- In3Ga2AlN6 [Cm]: PBE directionally averaged hole effective mass (harmonic mean) 0.296 m_0